clean (0001) surface of titanium, Mo atom (in Cl4Mo; bonded to 4 Cl, and to 3 Ti of the surface) of the adsorbed product of the step MoCl5 → MoCl4* + Cl*, coverage 0.84 per nm²; r2SCAN ΔSCF on r2SCAN+rVV10 geometries (remark: its lab check passed, but had no case like this; its calibration, in a metal, may not carry over; the product may have lower forms; less sure for a transition metal in a compound); Mo 3d5/2 core-level binding energy relative to EF (calibrated against one experimental peak): 227.33 eV
aqueous oxidation of the Si-Ge bond of Si(OH)2-Ge on an edge of a ten-atom cage cut from silicon and capped with H, as on a (100) face, with Si elsewhere (a cluster model of SiGe) by H2O2, 3 further explicit waters, etchant at 1 mol/L, multistep oxidation; ωB97M-V/C-PCM//B3LYP-D4 (remark: this method missed its lab check; in ωB97M-V/SMD it lies below a neighboring minimum, so is no barrier from that side); Gibbs free energy of the first transition state (Si-O bond formation and H transfer) relative to the separated reactants at 25 °C: 62.8 kJ mol⁻¹